Simulation summary

At the r2SCAN meta-GGA level, Co1 P1 (Pbca) shows a theoretical density of 6.29 g/cm^3, an energy relative to competing phases of 82 meV/atom, a cohesive energy Ec of 4.48 eV/atom and a DOS at EF of 0.36 per eV per atom. In the lab, Co1 P1 (MnP type, Pnma) shows a density of 6.24 g/cm³.
At the r2SCAN meta-GGA level, CuF3 (R-3c) shows a theoretical density of 4.53 g/cm^3, an energy relative to competing phases of -153 meV/atom and a cohesive energy Ec of 3.30 eV/atom.
At the r2SCAN meta-GGA level, Ca2PdC6 (P-3m1) shows a theoretical density of 3.42 g/cm^3, an energy relative to competing phases of 40 meV/atom, a cohesive energy Ec of 6.19 eV/atom and a DOS at EF of 0.30 per eV per atom.
According to r2SCAN meta-GGA, Ni7 Pd1 Si8 (P-1) has a theoretical density of 6.27 g/cm^3, an energy relative to competing phases of 21 meV/atom, a cohesive energy Ec of 5.09 eV/atom and a DOS at EF of 0.27 per eV per atom.
At the r2SCAN meta-GGA level, K2 S6 Sc6 Se3 (P-31m) shows a theoretical density of 3.24 g/cm^3, an energy relative to competing phases of 56 meV/atom, a cohesive energy Ec of 5.03 eV/atom and a DOS at EF of 0.34 per eV per atom.
At the r2SCAN meta-GGA level, Hf1 O4 Rb2 (Cmcm) shows a theoretical density of 5.57 g/cm^3, an energy relative to competing phases of 75 meV/atom and a cohesive energy Ec of 5.03 eV/atom.
At the r²SCAN+rVV10 level, Cs6 F2 Na3 (P4/mbm) shows a theoretical density of 2.69 g/cm^3 and a cohesive energy Ec of 1.82 eV/atom.
According to r2SCAN meta-GGA, Ge3 O16 Sn1 W4 (R3) has a theoretical density of 5.62 g/cm^3, an energy relative to competing phases of 99 meV/atom and a cohesive energy Ec of 5.76 eV/atom.
At the GGA-PBEsol level, TlTaO3 (Fd-3m) shows a theoretical density of 9.57 g/cm^3 and an energy relative to competing phases of -56 meV/atom.
According to DFT-LDA, Au3 Cu6 Pt3 Y1 (Imm2) has a theoretical density of 14.82 g/cm^3 and a DOS at EF of 0.34 per eV per atom.
At the r2SCAN meta-GGA level, Ac1 Al2 (Imma) shows a theoretical density of 5.93 g/cm^3, an energy relative to competing phases of 82 meV/atom, a cohesive energy Ec of 3.96 eV/atom and a DOS at EF of 0.47 per eV per atom.
According to r²SCAN+rVV10, Ge1 Te4 Tl2 Zn1 (I-42m) has a theoretical density of 7.21 g/cm^3, an energy relative to competing phases of -6 meV/atom and a cohesive energy Ec of 2.88 eV/atom.
At the r2SCAN meta-GGA level, Cl1 Cu2 H1 La4 Pt1 Si3 (R3m) shows a theoretical density of 6.50 g/cm^3, a cohesive energy Ec of 4.94 eV/atom and a DOS at EF of 0.485 per eV per atom.
At the HSE06 hybrid DFT level, Al18 O32 Zn5 (Cmm2) shows a theoretical density of 4.25 g/cm^3 and an energy relative to competing phases of 36 meV/atom.
At the r2SCAN meta-GGA level, B10 Ca1 Li1 (Cmmm) shows a theoretical density of 2.29 g/cm^3, a cohesive energy Ec of 5.73 eV/atom and a DOS at EF of 0.078 per eV per atom.
According to r2SCAN meta-GGA, As1 Ta2 W2 (Imm2) has a theoretical density of 15.77 g/cm^3, an energy relative to competing phases of 152 meV/atom, a cohesive energy Ec of 7.12 eV/atom and a DOS at EF of 0.53 per eV per atom.
According to r²SCAN+rVV10, Al2 Cu1 Ir1 (Fm-3m) has a theoretical density of 9.73 g/cm^3, a cohesive energy Ec of 5.42 eV/atom and a DOS at EF of 0.341 per eV per atom.
According to r2SCAN meta-GGA, Be3 Cu1 (P6_3/mmc) has a theoretical density of 4.27 g/cm^3, an energy relative to competing phases of 51 meV/atom, a cohesive energy Ec of 3.89 eV/atom and a DOS at EF of 0.20 per eV per atom.
At the GGA-PBEsol level, Ag2 H8 Zr5 (I4/mmm) shows a theoretical density of 6.96 g/cm^3 and a DOS at EF of 0.33 per eV per atom.
At the r²SCAN+rVV10 level, Bi1 Hg2 K12 Te5 (R3m) shows a theoretical density of 3.43 g/cm^3, an energy relative to competing phases of 14 meV/atom and a cohesive energy Ec of 2.37 eV/atom.
According to r2SCAN meta-GGA, Bi3 Li1 O8 (P2) has a theoretical density of 8.22 g/cm^3 and a cohesive energy Ec of 3.62 eV/atom.
At the r2SCAN meta-GGA level, Ge2 Ni2 Pd1 (Cmcm) shows a theoretical density of 8.41 g/cm^3, a cohesive energy Ec of 4.46 eV/atom and a DOS at EF of 0.267 per eV per atom.
According to r2SCAN meta-GGA, Li18Be8O17 (C2) has a theoretical density of 2.31 g/cm^3 and a cohesive energy Ec of 4.82 eV/atom.
According to r²SCAN+rVV10, Al2 Mg1 Sb2 Te1 (Imm2) has a theoretical density of 4.07 g/cm^3, an energy relative to competing phases of 67 meV/atom and a cohesive energy Ec of 3.33 eV/atom.